Calculated properties

## Zr4TaC4 (space group I4/m, #87), wavelength: 633, thickness: 10
PBEsol, from the optical spectrum results
free-carrier plasma frequency ωp: 3.62 eV

## Fe6Ge2B (space group P-62m, #189)
r2SCAN results
B0: 180 GPa

## Ga2V4O9 (space group P-3c1, #165)
r2SCAN+rVV10 results
mass per unit volume: 5.47 g/cc
energy relative to the most stable decomposition products: 36 meV per atom
cohesion energy: 5.91 eV atom⁻¹

## Na3Cu2FeO6 (space group C2/m, #12), temperature: 300, grain: 50
HSE06 results
fraction of the scattering of heat-carrying phonons arising from four-phonon (4ph) processes in an HSE06 Boltzmann transport calculation at 300 K: 15.7 %
mean free path above which phonons carry half of the heat at 300 K (Boltzmann transport, HSE06): 11.3 nm
κL/κL,bulk for a grain size of 50 nm (HSE06, 300 K): 74.1 %